First-principles data

rev-vdW-DF2 run on reaction ring-C6* → chain-C6* on Al/Rh-terminated RhAl(110), chain-C6: a chain of bare carbon atoms, ring-C6: a ring of bare carbon atoms finished: C–C distance at the transition state (breaking bond) = 2.01 Å, ν‡ (magnitude of the imaginary frequency, fixed slab) = 413 1/cm, Bader charge on the adsorbate in the transition state (net) = -2.55 e, ZPE correction to Ea,fwd = -0.05 eV
rev-vdW-DF2 run on CH₂CO(a) → CH₂(a) + CO(a) on the ruthenium (101̄1) surface (remark: the saddle is mainly another motion than the bond's breaking) finished: C–C distance at the transition state (breaking bond) = 1.58 Å, ν‡ (magnitude of the imaginary frequency, fixed slab) = 54 1/cm, Bader charge on the adsorbate in the transition state (net) = -0.56 e, ZPE correction to Ea,fwd = -0.11 eV
rev-vdW-DF2 run on the reaction CHCCHCHCHC* → CCHCHCHC* + CH* on Cu(111) finished: C–C distance at the transition state (breaking bond) = 2.19 Å, ν‡ (magnitude of the imaginary frequency, fixed slab) = 231 1/cm, Bader charge on the adsorbate in the transition state (net) = -1.32 e, ZPE correction to Ea,fwd = -0.07 eV
rev-vdW-DF2 run on reaction CHCHCHC* → CHCHCH* + C* on the Si-terminated tetragonal WSi₂(112) surface (remark: the surface itself rearranges; the barrier may be too low, as DFT didn't follow the whole path; a much lower path may exist) finished: C–C distance at the transition state (breaking bond) = 2.34 Å, ν‡ (magnitude of the imaginary frequency, fixed slab) = 122 1/cm, Bader charge on the adsorbate in the transition state (net) = -3.15 e, ZPE correction to Ea,fwd = -0.07 eV
rev-vdW-DF2 run on the reaction CHCH(C)O* → CHCHO* + C* on Rh(211) finished: C–C distance at the transition state (breaking bond) = 2.07 Å, ν‡ (magnitude of the imaginary frequency, fixed slab) = 358 1/cm, Bader charge on the adsorbate in the transition state (net) = -0.80 e, ZPE correction to Ea,fwd = -0.04 eV
rev-vdW-DF2 run on carbon-depositing step CCCHCHCC* → CCHCHCC* + C* on mixed aluminum/nickel-terminated NiAl(110) finished: C–C distance at the transition state (breaking bond) = 2.16 Å, ν‡ (magnitude of the imaginary frequency, fixed slab) = 149 1/cm, Bader charge on the adsorbate in the transition state (net) = -3.65 e, ZPE correction to Ea,fwd = -0.03 eV
rev-vdW-DF2 run on CCCCC* → CCCC* + C* step on silicon-terminated C54-TiSi₂(111) (remark: the surface itself rearranges; the barrier may be too low, as DFT didn't follow the whole path) finished: C–C distance at the transition state (breaking bond) = 2.32 Å, ν‡ (magnitude of the imaginary frequency, fixed slab) = 163 1/cm, Bader charge on the adsorbate in the transition state (net) = -6.16 e, ZPE correction to Ea,fwd = -0.05 eV
rev-vdW-DF2 run on CH₂C(O)O(a) → CH₂(a) + CO₂(a) on the nickel (111) surface finished: C–C distance at the transition state (breaking bond) = 1.98 Å, ν‡ (magnitude of the imaginary frequency, fixed slab) = 339 1/cm, Bader charge on the adsorbate in the transition state (net) = -0.94 e, ZPE correction to Ea,fwd = -0.12 eV
rev-vdW-DF2 run on elementary step CH₂CCH* → CH₂C* + CH* over (Ni,Si)-terminated NiSi(010) indexed with b < a < c finished: C–C distance at the transition state (breaking bond) = 2.06 Å, ν‡ (magnitude of the imaginary frequency, fixed slab) = 275 1/cm, Bader charge on the adsorbate in the transition state (net) = -2.10 e, ZPE correction to Ea,fwd = -0.08 eV
rev-vdW-DF2 run on decomposition of adsorbed CC(C)NH₂ to adsorbed CCNH₂ and adsorbed atomic carbon on the Co(0001) surface finished: C–C distance at the transition state (breaking bond) = 1.99 Å, ν‡ (magnitude of the imaginary frequency, fixed slab) = 364 1/cm, Bader charge on the adsorbate in the transition state (net) = -0.97 e, ZPE correction to Ea,fwd = -0.07 eV
rev-vdW-DF2 run on surface dissociation step C₂H₆(ad) → 2 CH₃(ad) on TiN(100), N/Ti termination finished: C–C distance at the transition state (breaking bond) = 2.15 Å, ν‡ (magnitude of the imaginary frequency, fixed slab) = 541 1/cm, Bader charge on the adsorbate in the transition state (net) = -0.47 e, ZPE correction to Ea,fwd = -0.14 eV
rev-vdW-DF2 run on cyclo[CH(O)CHCHCHCH]* → CHCHCHCHCHO* on Ir(111) finished: C–C distance at the transition state (breaking bond) = 2.16 Å, ν‡ (magnitude of the imaginary frequency, fixed slab) = 398 1/cm, Bader charge on the adsorbate in the transition state (net) = -0.46 e, ZPE correction to Ea,fwd = -0.08 eV
rev-vdW-DF2 run on the reaction C2H6* → 2 CH3* on Si-terminated ZrSi2(021) (axes c < a < b) finished: C–C distance at the transition state (breaking bond) = 2.20 Å, ν‡ (magnitude of the imaginary frequency, fixed slab) = 767 1/cm, Bader charge on the adsorbate in the transition state (net) = -0.21 e, ZPE correction to Ea,fwd = -0.14 eV
rev-vdW-DF2 run on CCCC_ad → 2 C2_ad on Mo(110) finished: C–C distance at the transition state (breaking bond) = 1.91 Å, ν‡ (magnitude of the imaginary frequency, fixed slab) = 380 1/cm, Bader charge on the adsorbate in the transition state (net) = -2.50 e, ZPE correction to Ea,fwd = -0.04 eV
rev-vdW-DF2 run on the reaction cyclo[CCCH2CCCHCHCH]* → CH2CCCHCHCHCC* on Al/Ir-terminated IrAl(110) (remark: the barrier may be too low, as DFT didn't follow the whole path) finished: C–C distance at the transition state (breaking bond) = 2.58 Å, ν‡ (magnitude of the imaginary frequency, fixed slab) = 148 1/cm, Bader charge on the adsorbate in the transition state (net) = -2.08 e, ZPE correction to Ea,fwd = -0.10 eV
rev-vdW-DF2 run on C₂H₅* dissociation into CH₃* and CH₂* on the Al/Co-terminated CoAl(110) surface finished: C–C distance at the transition state (breaking bond) = 2.01 Å, ν‡ (magnitude of the imaginary frequency, fixed slab) = 496 1/cm, Bader charge on the adsorbate in the transition state (net) = -0.70 e, ZPE correction to Ea,fwd = -0.06 eV